Ag5In3 in Cmmm, orthorhombic by r²SCAN+SOC => electronic density of states near the Fermi level (within about 0.4 eV) 0.299 states/eV per atom
Cu3BiS4 in Pmn21, (110) surface, 9.9 Å film by hybrid DFT (HSE06) => computed energy gap 0.00 eV
InBi2Se4 in R-3m, rhombohedral, nanosheet, 1 layer by LDA+SOC => cleaving energy 0.38 J/m²
FeRuCo4Ga8 in P4/mmm, tetragonal by DFT-PBEsol => V/N 13.3 Å³/atom
ZnN2O6 in Pa-3, cubic, germanium-for-nitrogen substitution (Ge_N), 1 in 8 by DFT (r2SCAN) => net spin magnetisation per cell 1 μ_B, maximum spin magnetic moment on a single atom 0.120 μ_B
Pb3CdSSe3, neutral Pb-on-Cd antisite in a sheet, 32-atom cell by DFT (LDA) (remark: doubtful) => ionisation energy 4.89 eV
Sc9NbGe6 in P1, triclinic, middle pair by DFT (r2SCAN) => minimum Nb–Nb separation 3.294 Å
Hf3NbAl2 in P-3m1, trigonal by DFT-PBEsol (remark: without LO-TO splitting) => highest phonon wavenumber at q = 0 (without LO–TO splitting) 315 1/cm
VMn3Te8, gallium-for-manganese substitution (Ga_Mn) in a sheet, 1 in 9 by hybrid DFT (HSE06) (remark: doubtful) => net spin magnetisation per cell 28.36 μ_B
double perovskite Ca2FeMoO6, (010) slab, 11.0 Å film by DFT-PBEsol => surface energy 1.10 J/m²
Ga2Al2Te5Se in P1, triclinic by hybrid DFT (HSE06) => energy of mixing ΔE_mix (reference states: GaAlTe3 and GaAlSe3, both in space group Cc) 4.665 meV atom⁻¹
NaMoCl6 in R-3, neutral Cl interstitial, 32-atom cell by PBEsol+SOC => electronic density of states near the Fermi level (within about 0.4 eV) 0.455 states/eV per atom, net spin magnetisation per cell 2.977 μ_B, maximum spin magnetic moment on a single atom 0.853 μ_B, largest orbital moment magnitude on any atom 0.170 μ_B
Y2AuZn3Ga4 in C222, Al substituting for Ga (site 1 of 3), 1 in 12 by hybrid DFT (HSE06) => electronic density of states near the Fermi level (within about 0.4 eV) 0.282 states/eV per atom
MoPt2 in Immm, (110) surface, 13.5 Å film by DFT-PBEsol => work function φ 5.30 eV
Na2CN2 (sodium cyanamide) in C2/m, monoclinic, (010) slab, 4.9 Å film by N12 => CBM depth below vacuum 1.51 eV
YAgSe2 in P-3m1, trigonal, (11-20) slab, 12.1 Å film by DFT-PBEsol => ionisation energy 5.18 eV